Computed values

band alignment (HSE06, as a correction to r2SCAN+rVV10) gives a (3 1 1) slab of PbTi2O6 (Pbcn) (against: TiO2) (remark: about 0.6 eV more on a face of like energy) a HSE06 conduction band offset at the most stable surface relative to rutile TiO2 of -0.26 eV.

band alignment (HSE06, as a correction to r2SCAN+rVV10) predicts that a (1 0 0) slab of Cd3Te2S (Imm2) (against: TiO2) has a HSE06 conduction band offset at the most stable surface relative to rutile TiO2 of 0.49 eV, a HSE06 valence band offset E_v(rutile TiO2) − E_v(material) of -2.46 eV and a lower of the electron and hole barriers from rutile TiO2 at the HSE06 level of -2.46 eV.